First-principles data

- L12 FePd₃, Ca-on-Pd substitution (Ca_Pd), sublattice concentration 1/24: MACE-MPA-0 (machine-learned potential) energy of substitution -0.08 eV
- tetragonal Sc₁₂ZrIn₃ (space group P4/mmm): LDA D(E) averaged from about 0.4 eV below to about 0.4 eV above E_F 1.425 states/eV per atom